Calculated properties

[RPBE against the same mixture relaxed again] tetragonal Nb2RuB2 in P4/mnc, compare: mixture: energy above the competing-phase mixture (RPBE) = 32 meV atom⁻¹